{"compound": "Te3I2", "space_group": "C2/m", "method": "optB86b-vdW", "density [g cm⁻³]": 5.67}
{"compound": "wolframite-type magnesium molybdate", "space_group": "P2/c", "method": "HSE", "high-frequency dielectric constant": 4.17, "lowest optical phonon frequency at Γ [cm-1]": 104, "maximum zone-center phonon frequency with LO-TO splitting [cm-1]": 955}
{"compound": "CaHf(BO3)2", "space_group": "R-3", "method": "r²SCAN", "frequency of the strongest IR mode between 770 and 1250 cm⁻¹ [cm-1]": 1221, "integrated molar absorption coefficient of the strongest IR line from 770 to 1250 cm⁻¹ [km/mol per formula unit]": 6289, "volume-normalized sum of IR mode intensities from 770 to 1250 cm⁻¹ [km/mol per Å³]": 56.61}
{"compound": "NiPt2Zn", "space_group": "P4/mmm", "method": "r²SCAN", "ΔE_f [eV per atom]": -0.36}
{"compound": "Y2GeTe7", "space_group": "Pm", "method": "r²SCAN+D4", "magnetization M [μB per atom]": 0.00}
{"compound": "Tl2SrO2", "space_group": "R-3m", "method": "DD-r²SCANH with spin-orbit coupling", "DD-r²SCANH E_g(min. direct) − E_g(fundamental) [eV]": 0.18}
{"compound": "NaIn3", "space_group": "Pm-3m", "method": "r²SCAN", "lowest principal value of ρ_e-ph at room temperature from the r2SCAN functional [μΩ-cm]": 11.78, "resistivity ratio of the least conductive to the most conductive direction at the r2SCAN level": 1, "phonon contribution to the resistivity at 77 K (Ziman formula, r2SCAN meta-GGA) [μΩ-cm]": 2.68, "r2SCAN relative temperature coefficient of the electron-phonon resistivity, d(ln ρ)/dT, at room temperature [% per K]": 0.34, "Drude relaxation time at room temperature (r2SCAN) [fs]": 5.6, "plasma energy ħω_p (r2SCAN) [eV]": 8.62}
{"compound": "ScZrRhPd", "space_group": "F-43m", "method": "linear response in PBEsol", "electron-phonon coupling constant λ": 0.81}
{"compound": "BaCuAg", "space_group": "Pmma", "method": "GGA-PBE", "ΔE_f [eV per atom]": -0.17}
{"compound": "grumiplucite (Bi2HgS4)", "space_group": "C2/m", "method": "r²SCAN+rVV10", "density [g cm⁻³]": 6.99, "energy relative to the most stable decomposition products [meV per atom]": -11, "cohesive energy E_c [eV per atom]": 3.00, "experiment": "density 7 g/cm³ (grumiplucite, calculated from X-ray cell)"}
{"compound": "delafossite LuAgO2", "method": "HSE", "calculated E_g [eV]": 3.51}
{"compound": "LiTe", "space_group": "Cmcm", "method": "r²SCAN+rVV10", "density [g cm⁻³]": 4.26, "energy relative to the most stable decomposition products [meV per atom]": 160, "cohesive energy E_c [eV per atom]": 2.79, "DOS at the Fermi level [per eV per atom]": 0.22}
{"compound": "CrB-type calcium monosilicide", "method": "GGA-PBEsol", "Allen–Dynes logarithmic average frequency [meV]": 23.7, "λ × mean-squared phonon energy [meV²]": 184}
{"compound": "LaBiSe", "space_group": "P4/nmm", "method": "r²SCAN", "volume per atom [Å³/atom]": 29.8}
{"compound": "Nd2SbTe", "space_group": "P4/mmm", "method": "GGA-PBEsol", "PBEsol orientation-averaged coefficient of linear thermal expansion α at room temperature in the full quasiharmonic approximation [ppm/K]": 11.4}
{"compound": "ThP", "space_group": "Fm-3m", "method": "r²SCAN, for the best-conducting or the mean polarisation", "remark": "above a zero of ε1 at 1.81 eV that is too damped to count", "energy of the first plasmon for the polarisation of highest conductivity or averaged over polarisations [eV]": 5.68}